Simulation summary

compound, symmetry, case, method, remark, WF [eV]
Hf2TaS3Te3, -, sheet, r2SCAN+D3(BJ), doubtful, 4.67
VMo₂, "Cmcm, orthorhombic", "(001) surface plane, 13.0 Å thick", GGA-PBEsol, -, 4.62
Ti₄FeNi, "Cmmm, orthorhombic", "(010) surface plane, 14.3 Å thick", r2SCAN+rVV10, doubtful, 3.90
BaAu₂InSn, "P4/nmm, tetragonal", "(110) surface plane, 4.9 Å thick", r2SCAN+SOC, -, 3.43
LaY₄Au₅, -, "(110) thin film, thickness ≈ 10 Å", GGA-PBEsol, -, 3.26
Zr₂AgAl₂, "P4/mbm, tetragonal", "(100) surface plane, 16.6 Å thick", GGA-PBEsol, -, 3.80
RhPt₄, "R3̄m, rhombohedral", "(101̄1) surface plane, 7.1 Å thick", r²SCAN, -, 5.58
NbRh, "P4/mmm, tetragonal", "(101) surface plane, 6.8 Å thick", r2SCAN+D3(BJ), -, 4.61
CaAg₂Sn, "Pmmn, orthorhombic", "(100) surface plane, 12.2 Å thick", GGA-PBEsol, -, 3.80
Hf2V2S4Te3Se, -, sheet, rVV10, doubtful, 5.27
InPd₄Sb₃, "Imm2, orthorhombic", "(010) surface plane, 11.2 Å thick", HSE06, -, 5.06
Ni₃Fe, "P6₃/mmc, hexagonal", "(0001) surface plane, 4.0 Å thick", GGA-PBEsol, -, 5.14
Mg₄GaSn₅, "P4/mmm, tetragonal", "(110) surface plane, 4.7 Å thick", r²SCAN, -, 4.22
LaIrO₄, "P2₁/c, monoclinic", "(001) surface plane, 11.1 Å thick", r²SCAN, -, 4.28
La2AuGe, P4/mmm, "(110) surface, 10.3 Å film", GGA-PBEsol, -, 3.26
AgSnSb, "F4̄3m, cubic", "(110) surface plane, 9.5 Å thick", TASK, -, 4.36